{"compound": "Ta2Pr2O7Cl2(100)", "space_group": "C2/m", "system": "top layer Cl (out of OCl), then Pr, O (out of OCl) and O", "method": "r2SCAN", "remark": "4f levels left out", "calculated band gap energy at the crystal face [eV]": 3.64}
{"compound": "PdMgF6(01-12)", "space_group": "R-3", "system": "top layer F, then 2 F", "method": "r2SCAN", "calculated band gap energy at the crystal face [eV]": 2.19}
{"compound": "Sr6Se5S(010)", "space_group": "C2/m", "system": "top layer Sr2Se2, then Sr2SeS", "method": "r²SCAN+rVV10", "calculated band gap energy at the crystal face [eV]": 1.99}
{"compound": "MoSmO4F(010)", "space_group": "P2_1/c", "system": "top layer O, then O", "method": "r2SCAN", "remark": "4f levels left out", "calculated band gap energy at the crystal face [eV]": 4.03}
{"compound": "CaGeN2", "space_group": "I-42d", "system": "(100) surface, ending in N over half a plane of N and Ca2Ge2", "method": "r2SCAN", "calculated band gap energy at the crystal face [eV]": 0.20}
{"compound": "Zn2CaF6(11-20)", "space_group": "P-31m", "system": "top layer 2 F, then F", "method": "r2SCAN", "calculated band gap energy at the crystal face [eV]": 5.10}
{"compound": "PdSe2O5(310)", "space_group": "C2/c", "system": "top layer Se (out of SeO2), then 2 O, O, 2 O (out of SeO2) and Pd2Se2", "method": "r²SCAN+rVV10", "calculated band gap energy at the crystal face [eV]": 1.24}
{"compound": "cotunnite-type SrH2(101)", "system": "top layer SrH, then H", "method": "r2SCAN", "calculated band gap energy at the crystal face [eV]": 3.45}
{"compound": "Bi2GeO5(310)", "space_group": "Cmc2_1", "system": "top layer O, then O", "method": "r2SCAN", "calculated band gap energy at the crystal face [eV]": 2.58}
{"compound": "ullmannite-type IrSbSe(110)", "system": "top layer Se, then Ir2SbSe", "method": "r2SCAN", "calculated band gap energy at the crystal face [eV]": 0.17}
{"compound": "CaReO4Cl·2H2O(110)", "space_group": "Cmcm", "system": "top layer Ca, then O", "method": "r2SCAN", "calculated band gap energy at the crystal face [eV]": 3.41}
{"compound": "TiSn4O10", "space_group": "P-1", "system": "(-112) surface, ending in 5 O over Ti2Sn8O10", "method": "r2SCAN", "calculated band gap energy at the crystal face [eV]": 1.56}
{"compound": "MnBaAsF(112)", "space_group": "P4/nmm", "system": "top layer BaAs, then Mn2F2", "method": "r2SCAN", "calculated band gap energy at the crystal face [eV]": 1.15}
{"compound": "HgP2", "space_group": "Pna21", "system": "(100) surface, ending in Hg over P", "method": "r2SCAN", "calculated band gap energy at the crystal face [eV]": 1.45}
{"compound": "Ba2Ge2Te5(010)", "space_group": "Pna2_1", "system": "top layer Te, then Ge, Te, Ba, Ba and Te", "method": "r²SCAN+rVV10", "calculated band gap energy at the crystal face [eV]": 0.97}
{"compound": "LiAsO3(110)", "space_group": "C2/c", "system": "top layer O (out of AsO2), then AsO (out of AsO2) and O", "method": "r2SCAN", "calculated band gap energy at the crystal face [eV]": 2.96}